First-principles data

Q: What does HSE06 give for a substitutional sodium impurity at the silicon site in α-quartz silica in P3_221?
A: The shortest Na–O bond length, q = +3 is 2.19 Å, the Δr(Na) from the lattice site, q = +3 is 2.37 Å, the shortest Na–O bond length, q = +1 is 2.34 Å, the Δr(Na) from the lattice site, q = +1 is 2.00 Å, the shortest Na–O bond length, q = -1 is 2.14 Å and the Δr(Na) from the lattice site, q = -1 is 1.62 Å.

Q: What does r2SCAN-D4//ωB97X-D3(BJ) give for gaseous Ni(CO)4 (name: tetracarbonylnickel) (remark: the double hybrid and the other functionals disagree)?
A: The adiabatic ionization energy is 8.90 eV.

Task: estimate the r2SCAN result for lithium at an interstitial site in IGZO in P2/m (with its cations ordered, in the lowest form on its migration path) (remark: a rival form or path lies close; not checked against measurements).
Answer: relaxation volume ΔV_rel of the +1 charge state, Fermi energy at the valence band edge 6.2 Å3 and Ω_rel for q = +1 with E_F at the conduction-band minimum 9.4 Å3

Task: estimate the LAK + defect scattering theory result for Al on Si's site in CoSi in P213 (remark: not checked against measurements; only the initial slope, as a whole at.% may add far less; may not be converged with the cell's size).
Answer: dρ_0/dc (c → 0) 83.5 μΩ cm per at.%

Q: What does RPBE//r2SCAN+rVV10 give for the reaction HF(g) → HF(surface, split or whole) on initially bare amorphous HfO2, after adsorbing 15.1 HF per nm² (1.20 nm² cell) (remark: not checked against measurements; a rebuilt layer, which a real surface needn't reach; one patch of a glass that a learned potential made)?
A: The mean ΔE_rxn from zero up to this coverage is -0.89 eV and the mean reaction energy between 10.0 nm⁻² and this coverage is -0.65 eV.

Task: estimate the rev-vdW-DF2 result for the reaction cyclo[C(C(CH2)(CH3))CHCHC(CH2)CHCH]* + O* → cyclo[C(C(CH)(CH3))CHCHC(CH2)CHCH]* + OH* on Ru(0001) (remark: not checked against measurements).
Answer: ΔE_r (each adsorbed species calculated separately) 0.51 eV

Q: What does ωB97M-V/SMD//B3LYP-D4 with 12 explicit outer waters give for the aqueous half-reaction [Ru(H2PO4)(H2O)5]²⁺ + e⁻ ⇌ [Ru(H2PO4)(H2O)5]⁺ (ligand, in any protonation state: phosphate) (remark: the method's mean absolute error on like measurements is 0.19 V)?
A: The standard redox potential (vs. SHE) is 0.06 V.

Task: estimate the LDA result for a (001) superlattice composed of the perovskites SrTiO3 and SrZrO3 (1 and 1 cation planes in turn, stress-free, space group Pc, pseudocubic axes a ≤ b) (remark: the same calculation in r2SCAN+rVV10 missed its lab check; the cell is polar, so this may be a frozen ferroelectric's response; its symmetry isn't settled; omits the quantum motion that keeps real SrTiO3 non-polar).
Answer: a-axis soft-mode frequency 16 cm^-1, soft phonon frequency for polarization along b 16 cm^-1, polar soft-mode frequency ω_SM along c 87 cm^-1, soft-mode dielectric strength normalised to the sum over all polar phonons (E ∥ a) 0.15, fraction of the b-axis ionic permittivity due to the soft mode 0.15 and fraction of the c-axis ionic permittivity due to the soft mode 0.13

Task: estimate the RPBE on r2SCAN+rVV10 geometries result for one Cr atom on free-standing monolayer 1T-SnS2 with two S vacancies, one in each face and as close as they can be (remark: the same calculation in r2SCAN+rVV10 missed its lab check).
Answer: E_bind at the most favourable binding site, free-atom reference, positive when bound 4.36 eV, E_TS (through-sheet penetration, free atom = 0) -1.46 eV, energy of the lowest-energy site referenced to the adatom on the pristine sheet -1.44 eV and transition-state energy of through-layer migration, adatom on the pristine layer as reference 1.46 eV

Q: What does ωB97M-V//ωB97X-D3(BJ) give for gaseous HfCp2Me (name: bis(cyclopentadienyl)(methyl)hafnium)?
A: The Hf 5d contribution to the orbital from which the electron is removed in vertical ionisation is 69 %, the Hf 6s contribution to the orbital from which the electron is removed in vertical ionisation is 14 %, the C 2p contribution to the orbital from which the electron is removed in vertical ionisation is 12 %, the fraction of the orbital vacated by vertical ionization not spanned by the occupied free-atom shells is 4 % and the root-mean-square radius of the orbital emptied on vertical ionisation is 1.8 Å.

Task: estimate the HSE06 on r2SCAN geometries result for Si-site Al impurity at the 30-degree Shockley partial dislocation in silicon in Fd-3m (Burgers vector 1/6⟨112⟩, line along ⟨110⟩, glide plane (111), core structure: glide set, with its core atoms paired along the line, one defect per 15.4 Å of line) (remark: the same calculation in r2SCAN missed its lab check).
Answer: defect–dislocation interaction energy at defect charge q = -1, with attraction counted as positive 0.35 eV

Q: What does a collision-limit estimate on ωB97M-V//PBE0-D3(BJ) give for the gas-phase reaction GeCpCl3 → GeCpCl2 + Cl (remark: not checked against measurements)?
A: The upper-bound log10 k(p→∞) at 200 °C, with k in s⁻¹ is -24.7, the upper-bound log10 k(p→∞) at 300 °C, with k in s⁻¹ is -17.3 and the upper-bound log10 k(p→∞) at 400 °C, with k in s⁻¹ is -12.1.

Task: estimate the r2SCAN+rVV10 result for a freestanding (100)-oriented film of θ-phase Al2O3 (C2/m, 5 cation layers thick) (indexed on a 11.8 × 2.9 × 5.6 Å cell, bare) (remark: not checked against measurements; the k-mesh can miss a band edge).
Answer: electron affinity from the bulk band edge for the surface with the higher vacuum level 4.10 eV and χ (bulk CBM, lower-E_vac side) 1.48 eV

Task: estimate the ωB97X-D3(BJ) result for gaseous SiMe(NH2)⁺ (doublet, cation of: amido(methyl)silicon).
Answer: R_Si–C 1.848 Å, R_Si–N 1.649 Å and C-Si-N bond angle 120 degrees

Q: What does r2SCAN give for a Ga atom (neighbours O at 1.86, 1.87, 1.88 and 1.88 Å; nearest metal Ga at 3.18 Å; 4.46 Å from the defect) at an O vacancy (charge +1; the missing O was bonded to 3 Ga; nearest metals Ga at 1.7 Å, Ga at 2.0 Å, Ga at 2.8 Å, Ga at 3.1 Å and Ga at 3.4 Å) in a-Ga2O3 (remark: a learned potential made the glass; it may ionize in a larger cell; this form is never the stable one in HSE06)?
A: The s-orbital spin population in the atom's PAW sphere is 0.006 electrons, the p-orbital spin population in the atom's PAW sphere is 0.002 electrons and the d component of the site-projected spin magnetisation (PAW sphere) is 0.000 electrons.

Task: estimate the HSE06 on r2SCAN geometries result for Si (Fd-3m) doped with 1.85 at.% substitutional Bi (9.2×10²⁰ cm⁻³) (periodic array of neutral dopants, at the undoped r2SCAN lattice, no spin-orbit coupling) (remark: not checked against measurements).
Answer: Fermi level relative to the conduction band minimum in the rigid-band model of the undoped host with the same number of electrons 0.267 eV and rigid-band DOS at E_F of the host at the same n-type carrier concentration 6.2e+21 per eV per cm³

Task: estimate the RPBE on rescaled r2SCAN geometries result for carbon at an interstitial site in tantalum nitride in P-6m2 (another low site, C takes a site of N and pushes that atom out, C next to 1 N, host N displaced off the lattice sites, 0.61 Å from the nearest ideal N site) (remark: not checked against measurements).
Answer: relative energy (above r2SCAN's most stable site, which has C next to 1 N, host N displaced off the lattice sites; without zero-point energy) 0.06 eV

Q: What does scalar-relativistic r2SCAN give for an isolated pair of neutral Tc and Ta atoms (lowest electronic state found, spin-unrestricted)?
A: The number of spin-up minus spin-down electrons with the atoms 1.5 Å apart is 0.00, the number of spin-up minus spin-down electrons with the atoms 1.6 Å apart is 0.00 and the number of spin-up minus spin-down electrons with the atoms 1.8 Å apart is 0.00.

Q: What does HISS give for an N dangling bond (backed by two Si) near the interface of SiO2 on Si3N4 (4.4 Å into the amorphous Si3N4 from interface 1) (remark: one site in one model; the glass itself may hold the carrier; the same calculation in HSE06 missed its lab check)?
A: The Fermi level above the amorphous Si3N4 VBM at which charge states +1 and 0 have equal formation energy is 0.43 eV.

Q: What does LDA give for layered hexagonal (held flat) Al0.75Sc0.25N with La on 16.7% of the cation sites (clamped to the wurtzite phase's (0001) plane at +2% biaxial strain, one quasi-random Al28Sc12La8N48 cell) (remark: not checked against measurements)?
A: The ΔE relative to the wurtzite film is 183.9 meV per formula unit.

Task: estimate the ωB97M-V/C-PCM//B3LYP-D4 result for the aqueous cleavage of the Si-O bond of Si(OH)3-OSi(OH)3 (a cluster model of SiO2) by water (helped by acetic acid) (3 further explicit waters, etchant at 1 mol/L, associative path) (remark: this method missed its lab check; the change with temperature is unreliable).
Answer: lg(k/s⁻¹) per bond from Eyring theory at 80 °C and c(etchant) = 1 mol/L -2.5

Q: What does HSE06 give for (C, O)-codoped wurtzite AlN (4.17% and 4.17% of anion sites, respectively) (stress-free, Al48C2N44O2 cell, single domain) (remark: not checked against measurements)?
A: The piezoelectric tensor component e33 is 1.61 C m⁻², the piezoelectric tensor component e31 is -0.61 C m⁻², the piezoelectric tensor component e15 is -0.31 C m⁻² and the effective piezoelectric stress coefficient e31,f of a clamped film is -1.10 C m⁻².

Q: What does PBEsol + SOC + Landauer transport give for Mo at the Σ5 (210)[001] symmetric tilt grain boundary in fcc Ir (substituting for Ir, 1.21 solute atoms per nm²) (remark: the same calculation in r2SCAN missed its lab check on pure metals' clean boundaries; may not be converged)?
A: The solute-induced increase in specific grain boundary resistance is 0.066 fΩ m², the Sharvin-corrected specific resistance is 0.563 fΩ m², the mean electron reflectance is 52.4 % and the Landauer conductance per unit area is 0.9310 ×10¹⁵ S/m².

Q: What does harmonic transition-state theory on rev-vdW-DF2 give for the reaction C2H6* → C2H5* + H* on Mo(110) (remark: this method missed its lab check on barriers)?
A: The 200 °C forward rate constant, log10(k/s⁻¹) is 6.2, the 300 °C forward rate constant, log10(k/s⁻¹) is 7.2, the 400 °C forward rate constant, log10(k/s⁻¹) is 7.9, the common logarithm of the rate constant of the back reaction in s⁻¹ per site, at 300 °C and unit coverages is 1.6 and the log10 of the reactive sticking probability at 300 °C is -4.8.